At the DD-RSH-CAM level, KAs4O6F (C2/m) shows a calculated DD-RSH-CAM band gap of 5.78 eV.